Within r2SCAN meta-GGA, LiH3As2O7 (space group C2/m, No. 12) is found to have a volume of 10 A^3/atom.

thallous chromate (space group C2/m, No. 12) was studied in r2SCAN meta-GGA, where its rms displacement of Tl along the a axis at 298 K equals 0.184 Å, its rms displacement of Tl along the b axis at 298 K equals 0.193 Å, its Tl c-axis RMS displacement at 298 K equals 0.185 Å, its rms displacement of Cr along the a axis at 298 K equals 0.148 Å, its rms displacement of Cr along the b axis at 298 K equals 0.138 Å and its Cr c-axis RMS displacement at 298 K equals 0.160 Å.

Ca3SbBO3 (space group P6_3/mmc, No. 194) was studied in r2SCAN meta-GGA, where its largest ωLO among the polar modes equals 1313 cm^-1.

Within r²SCAN with spin–orbit coupling, holes in Cs2SnAs2 (space group Ibam) (remark: The undoped crystal's own electrons and holes change the coefficient by 10 μV/K or more up to 10¹⁸ per cm³ at 900 K, and the second set's often at heavier doping and lower temperature too. Those values hang on the gap, and on giving electrons and holes the same relaxation time. r2SCAN usually makes a gap too narrow. HSE06 gives these bands a gap of 1.68 eV) is found to have a Seebeck coefficient at 900 K and a carrier concentration of 1e+18 cm⁻³ of 662 uV/K, a Seebeck coefficient at 900 K and a carrier concentration of 1e+19 cm⁻³ of 486 uV/K, a Seebeck coefficient at 900 K and a carrier concentration of 1e+20 cm⁻³ of 293 uV/K and a Seebeck coefficient at 900 K and a carrier concentration of 1e+21 cm⁻³ of 130 uV/K.